formula  space group  functional  remark  enthalpy of mixing ΔH_mix from the R-3m end members Zr2GaC and Zr2GaB [meV per atom]
rhombohedral Ga4Zr8BC3  No. 166  r2SCAN+SOC  doubtful: it includes the strain energy of another functional's geometry  -0.432
monoclinic Ga2Zr4BC  No. 10  r2SCAN+SOC  doubtful: it includes the strain energy of another functional's geometry  0.545